Calculated properties

Crystal  Space group  Functional  Result
In4SeS3  Pm  rVV10  ΔE_f -0.58 eV atom⁻¹
BaLaNi2P2  P-3m1, No. 164  PBEsol  lowest zone-centre optic mode frequency (negative when imaginary) 75.25 cm⁻¹